Calculated properties

Compound; Space group; System; lab value; Theory; Remark; Result
Al7Cu3Co4; P3m1, #156; -1.6% [11-20] uniaxial strain; -; PBE; -; "average DOS within approximately ±0.4 eV of the Fermi level 0.632 states/eV per atom; spin polarisation near the Fermi level -30.99 %; maximum local spin moment 1.196 Bohr magnetons; energy difference ΔE with respect to the unstrained lattice 1.483 meV/atom; tension-positive uniaxial stress -2.304 GPa"
Nb2TaTi3C6; P2/m, #10; -; -; LAK; -; average DOS within approximately ±0.4 eV of the Fermi level 0.272 states/eV per atom
Ga5AlN5Sb; P3m1; -; -; PBE; -; average DOS within approximately ±0.4 eV of the Fermi level 0.113 states/eV per atom
W3MoSe3Te5; Pm; +1.6% uniaxial strain along [010], other dimensions held; -; r2SCAN; -; average DOS within approximately ±0.4 eV of the Fermi level 0.222 states/eV per atom
ordered PdNi3Ge0.5Si1.5; Pm, #6; -; -; AM05; doubtful: the average over energy may be far from the value at the Fermi level itself, and can even change the other way; average DOS within approximately ±0.4 eV of the Fermi level 0.373 states/eV per atom
MoTa5N6; P-6m2, #187; -; -; vdW-DF-C09; -; average DOS within approximately ±0.4 eV of the Fermi level 0.174 states/eV per atom
Fe; I4/mmm, #139; -; Fe (fcc, Fm-3m): ordered moment = 0.7 μB (for Fe, metastable fcc phase); r2SCAN; -; "average DOS within approximately ±0.4 eV of the Fermi level 1.109 states/eV per atom; maximum local spin moment 2.509 Bohr magnetons"
TaVC2; P-6, #174; ε_biax = +2.4% in the (11-20) plane; -; PBE; doubtful: the average over energy may be far from the value at the Fermi level itself, and can even change the other way; average DOS within approximately ±0.4 eV of the Fermi level 0.504 states/eV per atom
ordered Mo0.375W0.625N; Cm, #8; -; -; r2SCAN; -; average DOS within approximately ±0.4 eV of the Fermi level 0.375 states/eV per atom
InB2Sb3; P-6m2; -; -; LDA; -; average DOS within approximately ±0.4 eV of the Fermi level 0.333 states/eV per atom
ordered Zr0.25Ti0.75N; P4/mmm, #123; -; -; r2SCAN; -; average DOS within approximately ±0.4 eV of the Fermi level 0.403 states/eV per atom
TaTiC2; P2/m, #10; +0.75% [001] uniaxial strain; -; TPSS; -; average DOS within approximately ±0.4 eV of the Fermi level 0.290 states/eV per atom